First-principles data

| crystal | system | theory | remark | result |
|---|---|---|---|---|
| a-SiO2, surface OH number density = 4.1 per nm² | etch step (*O)3Si(OH) + HF(g) → (*O)2SiF(OH) + *OH (HF breaking the Si-O back bond), site with one Si atom initially bonded to four O atoms (1.59, 1.61, 1.64, 1.65 Å), 1.45 nm² surface cell | r²SCAN+rVV10 | one patch of a glass that a learned potential made; one site of one small amorphous model; the surface is metastable, as it has a lower form | Bader charge on the reacting Si atom in the transition state 3.34 e; Bader charge on the reacting O atom in the transition state -1.59 e; Bader charge on the reacting F atom in the transition state -0.80 e; Bader charge on the reacting H atom in the transition state 0.69 e |
| otherwise hydrogen-terminated 4H-SiC(000-1) surface with steps one bilayer high | reaction C3H8(g) → CH(CH3)2* + H* (dissociative adsorption; CH(CH3)2 goes to the Si atom and H to the C atom) at an atom of a step's edge and a top atom bonded to it (bare Si and bare C), 2.62 nm² simulation cell | r²SCAN+rVV10 | - | Bader charge on the reacting Si atom in the transition state 2.77 e; Bader charge on the reacting H atom in the transition state 0.13 e |
| β-Si3N4(0001) with 6.0 NH2 and 6.0 NH per nm² | etch step (*N)2(*NH)SiBr + HF(g) → (*N)2(*NH)SiF + HBr(g) (HF replacing Br), 1.50 nm² cell | r²SCAN+rVV10 | charges from the smooth valence density | Bader charge on the reacting Si in the TS 2.95 e; Bader charge on the reacting Br in the TS -0.72 e; Bader charge on the reacting F in the TS -0.82 e; Bader charge on the reacting H in the TS 0.71 e |
| hydroxylated anatase TiO2(001) (4.7 terminal OH nm⁻²) | reaction O-H* + SiMe3(NMe2) → O-SiMe3* + HNMe2 (first ligand exchange), 1.28 nm² simulation cell | r²SCAN+rVV10 | the saddle covers only a later part of the step | Bader charge on the reacting Si atom in the transition state 2.98 e; Bader charge on the reacting N atom in the transition state -1.18 e |